Computed values

Compound	Space group	Case	Theory	Remark	Result
NaSr2RuO6	P2_1/c, monoclinic	neutral vacancy on the O sublattice (V_{O}) (site 2 of 3), 40-atom cell	HISS	doubtful	calculated largest energy gap near the Fermi level 1.397 eV
Ti4O5	I4/m, tetragonal	In substituting for Ti (In_{Ti}), 1 in 16	r²SCAN+SOC	-	mean density of states in a window of roughly ±0.4 eV centred on E_F 0.406 states/eV per atom
LaPtAlSi2	I4mm, tetragonal	-	HISS	-	mean density of states in a window of roughly ±0.2 eV centred on E_F 0.267 states/eV per atom
Mg2WTeO8	P2, monoclinic	-	HSE06 hybrid DFT	-	mixing enthalpy with respect to P2/c MgWO4 and P2/c MgTeO4 -3.463 meV/atom